Within r2SCAN+rVV10, the etch step (*O)3SiF + Cl2(g) → (*O)2SiClF + *OCl (Cl2 breaking the Si-O back bond) on single-silanol-terminated (101) surface of α-cristobalite SiO2 with a hydroxyl density of 4.9 nm⁻² (simulation cell of 1.63 nm²) (remark: charges from the smooth valence density) is found to have a summed Bader partial charge of the atoms supplied by the gas (transition state) of -0.41 e and a net Bader charge on the atoms originating from the gas, with the products adsorbed of -0.52 e.
A C atom (in C4H8O; bonded to 2 H and 2 C; one of 2 alike) of reacted butanal (turned into C4H9O2 (with OH from the slab, on Ti)) on hydroxylated anatase TiO2(001) at a terminal OH coverage of 4.7 nm⁻² (adsorbed at a surface density of 0.78 × 10¹⁴ per cm²) was studied in HSE06 ΔSCF on r2SCAN+rVV10 geometries (remark: the real surface's full reconstruction is left out; other products may be lower), where its binding energy E_b of the carbon 1s level with respect to the vacuum level of the surface without adsorbates (calibrated to one measured line) equals 290.06 eV.
Within rev-vdW-DF2//r2SCAN+rVV10, initially bare Al(100), after adsorbing 9.4 N per nm² (1.27 nm² cell) (remark: a rebuilt layer, which a real surface needn't reach; r2SCAN+rVV10 missed its lab check on level shifts) is found to have a work function of 3.90 eV and a Φ(modified) − Φ(unmodified) of -0.54 eV.
Cl interstitial in amorphous Ga-Zn-O (Ga:Zn = 1:1) (site where it sits as a chloride ion in charge state -1, Cl bonded to two Zn atoms at 2.34 and 2.34 Å, E_F at the CBM, relative to ½Cl2) was studied in hybrid DFT (HSE06) (remark: a learned potential made the glass; not checked against measurements; one site in one model), where its formation energy in charge state -1 equals -1.13 eV.